An O atom (bonded to H and O; donating an H bond to O) of intact adsorbed H2O2 on bare monoclinic HfO2(-111) (coverage 0.76 per nm²) was studied in r2SCAN on r2SCAN+rVV10 geometries (remark: at best metastable, as a reacted form is lower; less sure, as electrons probably drifted into a level that the hole pulls down), where its net Bader charge of the core-ionized oxygen atom, core-hole charge included equals -0.38 e and its extra electrons in the adsorbate's Bader volumes with the core hole relative to the ground state (overestimate of charge transfer) equals 0.35. Ge on the Al site complexed with Ge on the Al site in corundum (Al2O3) (charge 0, atom: O with 2 Al at 1.83 to 1.87 Å and 1 Ge at 1.91 Å, 1.9 Å from the defect) was studied in r²SCAN, where its ground-state q_Bader(O) equals -1.52 e and its shift in the QTAIM atomic charge of O from its value in the defect-free crystal equals 0.16 e. Within r²SCAN, Al on Mg's site next to a vacancy of Mg in MgO (Fm-3m) (charge -1, atom: O with 5 Mg at 1.98 to 2.05 Å, 2.2 Å from the defect) is found to have a ground-state q_Bader(O) of -1.64 e and a shift in the QTAIM atomic charge of O from its value in the defect-free crystal of 0.03 e. Within r2SCAN on r2SCAN+rVV10 geometries, an O atom (in C5O5W; bonded to C; one of 3 alike) of the adsorbed product of the step W(CO)6 → W(CO)5* + CO* on pristine Ru(0001) (coverage = 0.99/nm2) (remark: the product may have lower forms; a charge-transfer final state, so the main line may lie higher) is found to have a net Bader charge of the core-ionized oxygen atom, core-hole charge included of -0.72 e and an extra electrons in the adsorbate's Bader volumes with the core hole relative to the ground state (overestimate of charge transfer) of 0.89. Within r²SCAN, an O atom (bonded to 1 Si at 1.69 Å, 1 Al at 1.84 Å and 1 Ta at 2.23 Å; bonded to the added Si; 2.1 Å into the amorphous Al2O3 from the electrode's outer plane) at Si on Al's site (2.9 Å into the amorphous Al2O3 from the electrode's outer plane) in a stack of a-Al2O3 between two TaN(001) contacts (4.8 extra O/nm²) (remark: one small model of the interface; the stack has a lower, rebuilt form) is found to have a net atomic charge of O from Bader analysis of the ground state of -1.64 e and a screening charge (electrons gained) on the core-hole atom in bands within roughly 1 eV of EF of 0.00. N on O's site next to Zr on La's site in hexagonal La2O3 (P-3m1) (charge 0, on the O site with 4 La at 2.37 to 2.45 Å) was studied in r²SCAN, where its average Bader charge of 3 O atoms 2.2 Å from the defect center equals -1.37 e, its average Bader charge of 3 La atoms 2.8 Å from the defect center equals 2.05 e, its average Bader charge of 6 O atoms 3.9 Å from the defect center equals -1.43 e, its atoms-in-molecules (AIM) charge of one oxygen atom 4.0 Å from the defect's center equals -1.37 e, its average Bader charge of 2 La atoms 4.2 Å from the defect center equals 2.10 e and its atoms-in-molecules (AIM) charge of one lanthanum atom 4.6 Å from the defect's center equals 2.08 e. Ca on Y's site next to F on O's site in cubic Y2O3 (Ia-3) (charge 0, on the Y site with 6 O at 2.28 Å) was studied in r²SCAN, where its average Bader charge of 2 O atoms 3.7 Å from the defect center equals -1.47 e, its average Bader charge of 2 Y atoms 4.4 Å from the defect center equals 2.19 e and its atoms-in-molecules (AIM) charge of one oxygen atom 5.2 Å from the defect's center equals -1.46 e. Within r2SCAN on r2SCAN+rVV10 geometries, a surface O atom (bonded to H and Si, and to Zr of the adsorbate; donating an H bond to O; level with the adsorbate-free surface's top heavy atom) beside intact adsorbed ZrCl4 on hydroxylated α-quartz SiO2(10-10) with 7.6 vicinal silanol groups per nm² (coverage = 0.76/nm2) is found to have a Bader atomic charge q(O) in the electronic ground state of -1.53 e and a net Bader charge of the core-ionized oxygen atom, core-hole charge included of -0.91 e.